r2SCAN+rVV10 predicts that the reaction SiH3Cl(g) → SiH2Cl* + H* (dissociative adsorption) at two neighbouring rebonded atoms at a step's foot (bare Si and bare Si) on Si(001)-(2×1) with SB steps having rebonded edges and H passivation away from the reaction site (surface supercell of 4.73 nm²) has a ΔE_ZPE of the intrinsic activation barrier (adsorbed state → TS) of -0.03 eV, a ZPE correction to the apparent activation barrier, measured from the separated reactants of -0.02 eV, a ZPE correction to the adsorption energy of the unreacted adsorbed state of 0.01 eV and a zero-point correction to ΔE_rxn, from the separated reactants to the product of 0.04 eV.